## Al3Ga2Ba3 [P6_3/mmc, no. 194], r2SCAN structure
DFT-PBEsol results
mean Fermi velocity: 3.96 ×10⁵ m/s

## CHCHCCHCHO on Ru(0001)
rev-vdW-DF2 results
remark: this method missed its lab check
formation energy (against CH4(g), H2O(g) and H2(g)): 4.17 eV

## ZnGaInO4 [P2/m, no. 10], Os_Ga center, with its cations ordered, in its lowest form at each charge
hybrid DFT (HSE06) results
remark: the supercell may bias an open shell's anisotropy; not checked against measurements
lowest principal value of the elastic dipole (positive if it expands the crystal) (charge +2, Fermi level at the valence band top): 6.3 eV
middle principal value of the elastic dipole (positive if it expands the crystal) (charge +2, Fermi level at the valence band top): 8.3 eV
highest principal value of the elastic dipole (positive if it expands the crystal) (charge +2, Fermi level at the valence band top): 14.2 eV

## perovskite BaTiO3 with 4 Zr for Ti in 8 formula units, one quasi-random cell, stress-free, space group Cc, pseudocubic axes a ≤ b ≤ c
DFT-PBEsol results
remark: the same calculation in PBEsol on the r2SCAN+rVV10 structure missed its lab check
optical permittivity along a: 5.36
optical permittivity along b: 5.33
optical permittivity along c: 5.33

## host O atom near the interface of a-HfO2 on a-In3GaZn2O8, 0.5 Å into the amorphous In3GaZn2O8 from interface 1, total charge +1, reaction: O-H → H on another O, sought towards the channel's middle
hybrid DFT (HSE06) results
remark: one path at one site in one model; not checked against measurements
reverse barrier: 0.68 eV

## gaseous F3NO, name: trifluoramine oxide
B2GP-PLYP-D3(BJ)//ωB97X-D3(BJ) results
remark: not checked against measurements
vertical ionization energy: 14.42 eV
adiabatic ionization energy (the cation is in loosely held pieces): 12.46 eV

## wurtzite-type GaN with ytterbium substituted on 16.7% of the cation sites, stress-free, one quasi-random Ga40Yb8N48 cell
DFT (r2SCAN) results
remark: not checked against measurements
static permittivity perpendicular to c (at fixed strain): 10.22
static permittivity along c (at fixed strain): 11.96

## pristine Cu(111), reaction Hf(OtBu)4 → C16H35HfO4* + H* (by C-H scission; Hf(OtBu)4 = tetrakis(tert-butoxo)hafnium) at a full inhibitor layer of pyridine (bound by pyridine → C5H4N* + ½ H2; 4.7 per nm²), 1.48 nm² cell, gas at 10 Pa
transition-state theory on rev-vdW-DF2//r2SCAN+rVV10 results
remark: not checked against measurements; a higher saddle may lie on the way; assumes that the H is carried off; the inhibitors move aside, over an unknown barrier; with estimated vibrations
log10 of the net rate per site in s⁻¹, ignoring competing reactions (150 °C): -35.7
log10 of the net rate per site in s⁻¹, ignoring competing reactions (250 °C): -30.0
log10 of the net rate per site in s⁻¹, ignoring competing reactions (350 °C): -26.0